crystal	symmetry	system	theory	surface energy σ [J/m2]
Sc2FeSi2	C2/m	(010) surface, 7.9 Å film	MACE-MPA-0 (machine-learned potential)	1.91